Q: What does DFT-r2SCAN give for Mg₂ZnSe₂S (Cmc2₁)?
A: The LTC in the direction of easiest heat flow at 300 K from the phonon Boltzmann equation at the r2SCAN level is 11.17 W/(m K).

Task: estimate the r2SCAN+rVV10 result for BiSb₃Te₆ (C2/m).
Answer: LTC in the direction of easiest heat flow at 300 K from the phonon Boltzmann equation at the r2SCAN level 1.56 W/(m K)

Q: What does r2SCAN+rVV10 give for Ta₂Ir₂InSb (P4̄m2) (temperature: 300)?
A: The LTC in the direction of easiest heat flow at 300 K from the phonon Boltzmann equation at the r2SCAN level is 17.05 W/(m K), the isotopically pure average lattice thermal conductivity at 300 K (r2SCAN, BTE) is 16.86 W/(m K), the four-phonon (4ph) share of scattering among the phonons responsible for heat transport at 300 K from the Peierls–Boltzmann equation in r2SCAN is 4.2 %, the phonon MFP at 50% of cumulative κ_L at 300 K from the Boltzmann transport equation with r2SCAN is 61.7 nm, the κ_ph,a (300 K, r2SCAN BTE) is 17.05 W/(m K) and the lattice contribution to the thermal conductivity along b at 300 K (Boltzmann transport, r2SCAN meta-GGA) is 17.05 W/(m K).

Task: estimate the r2SCAN+rVV10 result for InAl₄As₅ (I4̄) (temperature: 300).
Answer: LTC in the direction of easiest heat flow at 300 K from the phonon Boltzmann equation at the r2SCAN level 27.52 W/(m K), isotopically pure average lattice thermal conductivity at 300 K (r2SCAN, BTE) 26.75 W/(m K), four-phonon (4ph) share of scattering among the phonons responsible for heat transport at 300 K from the Peierls–Boltzmann equation in r2SCAN 12.2 %, phonon MFP at 50% of cumulative κ_L at 300 K from the Boltzmann transport equation with r2SCAN 444.4 nm, κ_ph,a (300 K, r2SCAN BTE) 27.52 W/(m K) and lattice contribution to the thermal conductivity along b at 300 K (Boltzmann transport, r2SCAN meta-GGA) 27.52 W/(m K)